First-principles data

Calculations on RhTi (P4/mmm) (temperature: 1600) with PET-OMat, by classical dynamics yield a mean linear thermal expansion coefficient from 300 to 1600 K by molecular dynamics with a universal interatomic potential of 14.2 10⁻⁶/K.

With PET-OMat, by classical dynamics, we obtain for Fe7Ir (Im-3m) (temperature: 1600) a mean linear thermal expansion coefficient from 300 to 1600 K by molecular dynamics with a universal interatomic potential of 11.5 10⁻⁶/K.